## Si(100)-(2×1):H with one H bonded to each Si of every dimer, band of the skeletal bend at N bonded to two C and Si (mixed with the motion of the slab's own bonds; one mode per cell) at the reacting site after the step Si-H* + Hf(NEtMe)4 → Si-NEtMe* + HfH(NEtMe)3, 1.2 nm² cell
rev-vdW-DF2 results
remark: the product may have lower forms; less sure, as it couples to atoms that were held
harmonic vibrational frequency: 426 cm⁻¹

## amorphous SiO2 with 4.1 OH per nm², band of the Si-O stretch of O bonded to Hf and Si (mixed with the Si-O stretch of OH bonded to Si; motion of the slab's own bonds; the higher in wavenumber of 2 such; one mode per cell) at the reacting site after the step O-H* + O-Hf(C5H5)(NMe2)2* → (O)2Hf(C5H5)(NMe2)* + HNMe2 (earlier: HfCp(NMe2)3 binds at O-H and loses NMe2 as HNMe2), 1.5 nm² cell
DFT-PBEsol results
remark: such values missed their lab check in r2SCAN+rVV10; one small patch, and a learned potential made the glass; the product may have lower forms
harmonic vibrational frequency: 998 cm⁻¹